Computed values

BCo2Fe2 [Pm] / r2SCAN / ΔE_f: -0.2 eV per atom
AlFeV2 [F-43m] / r2SCAN / ΔE_f: -0.2 eV per atom
In4B [Cmmm] / r2SCAN / ΔE_f: 0.1 eV per atom
GaLuO [P4/nmm] / r2SCAN / ΔE_f: -2.3 eV per atom
F6SbZn [P-1], spin polarisation off / r2SCAN+U+rVV10 / ΔE_f: -2.5 eV per atom
CrFe4Mn3Ti3Zr [R3m] / r2SCAN / ΔE_f: -0.1 eV per atom
Pt3Se4 [R-3m], spin polarisation off / r2SCAN+rVV10 / ΔE_f: -0.4 eV per atom
Cu2GaO4 [Imma] / r2SCAN+U+rVV10 / ΔE_f: -1.2 eV per atom